HfNb2Sb (Cmcm, orthorhombic), (001) facet, t_film = 5.3 Å / r²SCAN+SOC (remark: doubtful: it includes the strain energy of another functional's geometry) / surface formation energy 1.90 J/m2
Hf4CuZn (P4/mmm), (110) surface, 4.5 Å film / vdW-DF (remark: doubtful: it includes the strain energy of another functional's geometry) / surface formation energy 1.91 J/m2
CaAgSb (Pnma, orthorhombic), (010) facet, t_film = 4.6 Å / PET-MAD-S 1.6 (machine-learned potential) / surface formation energy 0.83 J/m2
Ba2Ta2O7 (C2/m, monoclinic), (110) facet, t_film = 18.6 Å / MACE-MPA-0 (machine-learned potential) / surface formation energy 0.48 J/m2
ordered Sr0.8Ca0.2O (I4/m, tetragonal), (001) facet, t_film = 5.1 Å / DFT (PBEsol) / surface formation energy 0.54 J/m2
ordered TiIn0.8Ga0.2 (P4/mmm, tetragonal), (110) facet, t_film = 8.3 Å / r2SCAN meta-GGA / surface formation energy 1.40 J/m2
SrCu (R-3m, rhombohedral), (11-20) facet, t_film = 6.4 Å / r2SCAN meta-GGA / surface formation energy 0.67 J/m2
SrHOI (P6_3mc, hexagonal), (11-20) facet, t_film = 4.2 Å / r2SCAN meta-GGA / surface formation energy 0.33 J/m2
Au6Cu5In (P2/m, monoclinic), (001) facet, t_film = 19.9 Å / r²SCAN+rVV10 / surface formation energy 1.55 J/m2
Mg2HfPt3 (P-3m1, trigonal), (10-10) facet, t_film = 7.9 Å / mBEEF (remark: doubtful: it includes the strain energy of another functional's geometry) / surface formation energy 1.65 J/m2
YTaN2O (Pmc2_1, orthorhombic), (010) facet, t_film = 18.4 Å / AM05 (remark: doubtful: it includes the strain energy of another functional's geometry) / surface formation energy 0.89 J/m2
CsAcS2 (R-3m), (11-20) surface, 6.6 Å film / r2SCAN meta-GGA / surface formation energy 0.67 J/m2
CuGeSiP3 (Cm, monoclinic), (010) facet, t_film = 3.7 Å / PET-OMAD-S (machine-learned potential) / surface formation energy 0.78 J/m2
Cs2TiBr5I (I4mm, tetragonal), (100) facet, t_film = 7.7 Å / DFT (PBEsol) / surface formation energy 0.08 J/m2
ordered Mg0.5Zn0.5S (Pmc2_1, orthorhombic), (010) facet, t_film = 20.3 Å / DFT (PBEsol) / surface formation energy 0.58 J/m2
Y5Bi4S (I4/m, tetragonal), (001) facet, t_film = 6.1 Å / PET-OMAD-S (machine-learned potential) / surface formation energy 0.48 J/m2
K2AgAuS2 (C2/m, monoclinic), (010) facet, t_film = 12.6 Å / PET-MAD-S 1.6 (machine-learned potential) / surface formation energy 0.20 J/m2
Ta5Co (C2/m, monoclinic), (100) facet, t_film = 9.6 Å / DFT (PBEsol) / surface formation energy 3.16 J/m2
Ca3N2 (C2/m), (001) surface, 15.1 Å film / DFT (PBEsol) / surface formation energy 1.54 J/m2
RuPtNi2Al2 (P4mm, tetragonal), (110) facet, t_film = 3.9 Å / DFT (PBEsol) / surface formation energy 2.09 J/m2
Sc4GaC2Bi (P-6m2, hexagonal), (11-20) facet, t_film = 8.4 Å / PET-OMat-S (machine-learned potential) / surface formation energy 1.14 J/m2
VNi2Zn (P4/mmm, tetragonal), (110) facet, t_film = 3.6 Å / mBEEF (remark: doubtful: it includes the strain energy of another functional's geometry) / surface formation energy 2.19 J/m2
Mg3Gd2Ni2 (Cmmm, orthorhombic), (110) facet, t_film = 7.6 Å / HISS (remark: doubtful: it includes the strain energy of another functional's geometry) / surface formation energy 1.07 J/m2
HfPd2Cu (Pmmn, orthorhombic), (100) facet, t_film = 6.8 Å / r2SCAN meta-GGA / surface formation energy 1.69 J/m2